Within ωB97M-V/SMD//B3LYP-D4 with no outer waters, [Zr(C6H5O7)(H2O)5]+ in water (square antiprismatic, singlet, ligand bound by 1 alcohol O and 2 carboxyl O, protonated at carboxyl O; ligand, in any protonation state: citrate) is found to have an IAO charge on Zr of 1.77 e, a net IAO charge of the citrate ligand of -1.72 e, an average intrinsic atomic orbital (IAO) charge per coordinated water molecule of 0.19 e and a most positive H atomic charge (IAO) of 0.443 e.